First-principles data

Within PBE0-D3(BJ)//ωB97X-D3(BJ), I⁻ production by DEA to gas-phase YI₂(OH) with YI(OH) as the neutral fragment (remark: not checked against measurements) is found to have a thermodynamic threshold energy at 0 K of 0.91 eV.
Within ωB97M-V//ωB97X-D3(BJ), the gas-phase dissociative ionization e⁻ + TaCl5(py) → TaCl4(py)⁺ + Cl + 2 e⁻ (py: pyridine) (remark: not checked against measurements) is found to have a thermodynamic threshold energy at 0 K of 10.18 eV.